hydroxylated α-quartz SiO$_2$(0001) with 9.7 geminal silanols per nm², etch step (*O)2SiF2 + HF(g) + NH3(g) → (*O)SiF3 + *OH + NH3(g) (HF breaking the Si-O back bond, with NH3 as the proton's relay), A = 1.44 nm² per surface cell by r2SCAN+rVV10 (remark: the saddle covers only a later part of the step) => zero-point energy contribution to the activation energy from the adsorbed state 0.00 eV, ΔZPE of the transition state relative to the separated reactants 0.16 eV